We ran r2SCAN meta-GGA on Zn in an interstitial position (Znᵢ) in monoclinic tridymite (SiO₂) [Cc] and found that its Zn binding energy (one added atom) is -1.97 eV, its voltage on addition of one Zn atom is -0.99 V, its volume occupied by a single inserted Zn atom is 36.5 Å^3 and its change in the cell's net magnetic moment due to a single zinc interstitial is 0.00 μB.
When triclinic Li3 O10 V5(112̄) surface [P1̄] is calculated with r2SCAN+U, the anion-site hydrogen adsorption energy ΔE_ads is -0.43 eV.
When monoclinic C3 V2 Zr2 [C2/m] is calculated with DFT (PBEsol), the compression modulus is 209 GPa.
We ran r2SCAN meta-GGA on trigonal N3 Y1 Zr2 [P3̄m1] and found that its elastic shear modulus is 157 GPa and its Young's modulus E is 385 GPa.
We ran r2SCAN meta-GGA on orthorhombic Cu1 Ge4 Hf2(131) surface [Cmcm] and found that its γ_surf is 1.5 J m⁻².
When HgCdTeSe [R3m] is calculated with r2SCAN+rVV10, the density is 6.83 g/cc, the formation energy with respect to competing phases is 41 meV atom⁻¹, the cohesion energy is 2.22 eV/atom and the N(EF) is 0.00 per eV per atom.
When alpha-ThSi₂(112) surface is calculated with r2SCAN meta-GGA, the electron work function is 3.8 eV.
When rhombohedral Pd3 Se2(101̄4) surface [R32] is calculated with r2SCAN meta-GGA, the electron work function is 5.2 eV.